Simulation summary

rutile GeO2, Ga dopant on a Ge site, charge 0, spin 1/2, about Cs symmetry, nucleus: Ge with 6 O at 1.83 to 1.97 Å, 1.97 Å from the atom with the most spin by HSE06 => ⁷³Ge NQCC (eQV_zz/h) 23.1 MHz, ηQ 0.06, spin density integrated over the atom's Voronoi cell -0.008 electrons, integrated s spin density inside the atomic PAW sphere -0.003 electrons, local p-channel spin population (PAW-sphere projection) -0.007 electrons, atomic d spin population ρd (PAW sphere) -0.002 electrons